When an ordered monolayer of C6H6O (R-OH → RO* + H*, R = phenyl, H* on a surface anion) on pristine (100) face of MgO is calculated with BEEF-vdW on rev-vdW-DF2 geometries (remark: not checked against measurements; a small difference, which magnifies errors; at one density or more, protons moved, so the layer isn't quite the equation's product), the differential reaction energy per molecule from 3.25 to 3.79 molecules/nm² (negative = favorable) is -0.4 eV and the differential reaction energy per molecule from 3.79 to 4.55 molecules/nm² (negative = favorable) is -0.5 eV. When an ordered monolayer of the amine C18H39N (R-NH2 → RNH2*, R = octadecyl) on bare RuAl(110) is calculated with r2SCAN+rVV10 on rev-vdW-DF2 geometries (remark: not checked against measurements; r2SCAN+rVV10's magnetism here may be an artefact; a small difference, which magnifies errors), the differential reaction energy per molecule from 3.19 to 3.99 molecules/nm² (negative = favorable) is -2.1 eV and the differential reaction energy per molecule from 3.99 to 5.32 molecules/nm² (negative = favorable) is -2.1 eV.